Computed values

Calculations on the point defect H_i^{0} in Fe4CoNi3B4 (No. 38) (36-atom supercell, elemental reference states) with PBEsol yield a ΔEf of 0.28 eV. With rMS-RPBEl, we obtain for the point defect Cu_Ag in stannite-type Ag2ZnSnS4 (substituted fraction x = 1/8) a theoretical max. energy gap near EF of 0.400 eV and a theoretical E_gap (HOMO-LUMO) of 0.400 eV. Calculations on NaO(11-20) (No. 194) (3.7 Å thick) with r2SCAN yield a γ_surf of 0.67 J m-2. Calculations on Fe4CoPdNi2 (No. 6) with PBEsol yield a cell parameter a of 6.674 Å, a b-axis lattice constant of 2.624 Å and a c lattice constant of 10.61 Å. With r2SCAN, we obtain for CoIn2(101) (No. 140) (6.3 Å thick) (remark: doubtful: the cells may differ in a second way, such as a distortion that only some of them made, so their differences needn't come from the stated change) a max. atomic spin moment ms of 1.345 Bohr magnetons. Calculations on the point defect Ta_Hf in HfZrN2 (No. 187) (25% Ta doping) with PBEsol yield a density of states N(E) averaged over approximately EF ± 0.4 eV of 0.285 states/eV per atom. With PET-OMAD-S (machine-learned potential), we obtain for Sc2TeSe (No. 160) an elastic tensor component C44 of 61.25 GPa and an isotropic Poisson ratio (VRH) of 0.246. Calculations on Cs2GeI4(100) (No. 139) (11.6 Å thick) with HSE06 yield a theoretical minimum direct band gap of 1.652 eV. With PBEsol, we obtain for Ag2Cu5(11-20) (No. 166) (4.0 Å thick) (remark: doubtful) a density of states N(E) averaged over approximately EF ± 0.2 eV of 0.272 states/eV per atom. Calculations on the point defect Ga_Ni (next to 6 Te) in Ni2SbTe3 (No. 164) (substituted fraction x = 1/12) with PBEsol yield a density of states N(E) averaged over approximately EF ± 0.4 eV of 0.514 states/eV per atom. Calculations on Sc2ZnAl2(100) (No. 127) (13.1 Å thick) with SG4 (remark: doubtful: it includes the strain energy of another functional's geometry) yield a γ_surf of 1.67 J m-2. With HSE06, we obtain for Ca3Mg6Sb2PAs3 (No. 157) an average volume per atom of 24.7 A^3/atom. With r2SCAN, we obtain for CoAuIn (No. 156) a magnetization M of 0.46 μ_B/atom. With WC, we obtain for the point defect Ag_Zn in CaCu2Zn2 (No. 139) (substituted fraction x = 1/10) a density of states N(E) averaged over approximately EF ± 0.4 eV of 0.434 states/eV per atom. Calculations on Ta substituting for In (6-fold site) in In3Se4 (R-3m) (16.7% Ta) with r2SCAN+rVV10+SOC yield a density of states N(E) averaged over approximately EF ± 0.4 eV of 0.397 states/eV per atom. Calculations on the point defect Sc_Te in α-TeO2 (substituted fraction x = 1/16) with r2SCAN yield a net spin magnetic moment per cell of 1 Bohr magnetons and a max. atomic spin moment ms of 0.091 Bohr magnetons. Calculations on Sr2Pd(100) (No. 140) (14.9 Å thick) with HSE06 (remark: doubtful) yield a density of states N(E) averaged over approximately EF ± 0.2 eV of 0.359 states/eV per atom. With PBEsol, we obtain for a (0001) film of MnAu3 (about 9 Å thick, with Cu for the outermost Au) (remark: doubtful) a density of states N(E) averaged over approximately EF ± 0.2 eV of 0.446 states/eV per atom and a spin polarization near EF of -10.06 %. Calculations on a neutral Pt-on-Pd antisite in FePt4PdP (P4/mmm) (28-atom cell) with r2SCAN (remark: not the ground state) yield an average outward relaxation of the first-neighbor shell around the defect of 0.000 Å and a max. displacement of host atoms of 0.021 Å. With vdW-DF-C09, we obtain for the (001) surface of MnPd4 (I4/m) (5.9 Å film) (remark: not the ground state) a density of states N(E) averaged over approximately EF ± 0.2 eV of 0.997 states/eV per atom, a spin polarization near EF of 20.28 % and a max. atomic spin moment ms of 4.260 Bohr magnetons. Calculations on CaAg2S2 (P-3m1) with HSE06 yield a formation energy of -1.00 eV/atom. With MACE-MPA-0 (machine-learned potential), we obtain for BaPdGe3(100) (No. 107) (9.1 Å thick) a γ_surf of 0.62 J m-2. Calculations on ZrTiN2(10-10) (No. 164) (9.0 Å thick) with HSE06 yield a density of states N(E) averaged over approximately EF ± 0.2 eV of 0.279 states/eV per atom. With LDA, we obtain for ZnCd3Hg2S6 (No. 1) (remark: doubtful: it includes the strain energy of another functional's geometry) a Cd2HgS3–Zn2HgS3 mixing energy (Cmc21 endmembers as reference) of 4.596 meV/atom.